DFT results

Q: What does HSE give for a neutral La vacancy (next to 4 Ru and 10 Sn) in La3Ru2Sn7 (space group P2/m) (24-atom cell)?
A: The average DOS within approximately ±0.4 eV of the Fermi level is 0.462 states/eV per atom.